First-principles data

Li2 Mg1 Se2 Sn1 Te2 [C2] | r²SCAN | mean distance from the Mg site to its 4 nearest neighbours 2.709 Å